Crystal; System; Method; Remark; log10 k_r (reverse reaction, k_r in s⁻¹) at 250 °C
clean copper (111) surface; "reaction HfCp(NMe2)3 → C11H22HfN3* + H* (by C-H scission; HfCp(NMe2)3 = (cyclopentadienyl)tris(dimethylamido)hafnium) at a full inhibitor layer of ethanethiol (bound by EtSH → C2H5S* + ½ H2; 6.1 per nm²), less one molecule per cell,, 10 Pa gas pressure, 1.48 nm² cell"; transition-state theory on r2SCAN+rVV10; "not checked against measurements; a product has no bond to the surface, and might desorb; the inhibitors move aside, over an unknown barrier; with estimated vibrations"; 7.2
amorphous Si3N4 with 4.3 NH2 and 4.3 NH per nm², carrying the product of Mo(C6H6)2 → Mo(C6H6)* + C6H6; reaction Mo(C6H6)* + H2 → MoH(C6H6·H)*, 1.16 nm² cell, gas at 10 Pa; transition-state theory on optB88-vdW//r2SCAN+rVV10; "not checked against measurements; a lower path may exist; its edge-sharing tetrahedra may be unusually reactive; its electronic state is in doubt; one patch of a glass that a learned potential made; the precursor's own reaction is doubtful; the slab has a lower form; with estimated vibrations"; 9.6